Calculated properties

When the gas-phase dissociation Pt(vtms)(CO)2⁻ → Pt(CO)2⁻ + SiMe3(vinyl) (vtms: vinyltrimethylsilane) is calculated with ωB97M-V//ωB97X-D3(BJ) (remark: not checked against measurements), the dissociation energy at 0 K is 0.93 eV.
When the gas-phase dissociation Ti(vinyl)(NMe2)3⁺ (rearranged) → Ti(vinyl)(NMe2)2⁺ + NMe2 is calculated with ωB97M-V//ωB97X-D3(BJ) (remark: not checked against measurements), the dissociation energy at 0 K is 2.12 eV.
When the gas-phase dissociation IrCp(CO)(thf)⁺ → Ir(CO)(thf) + Cp⁺ (thf: tetrahydrofuran) is calculated with ωB97M-V//ωB97X-D3(BJ) (remark: not checked against measurements), the dissociation energy at 0 K is 5.38 eV.
When the gas-phase dissociation LaH(OEt)2⁻ → La(OEt)2⁻ + H is calculated with ωB97M-V//ωB97X-D3(BJ) (remark: not checked against measurements), the dissociation energy at 0 K is 2.69 eV.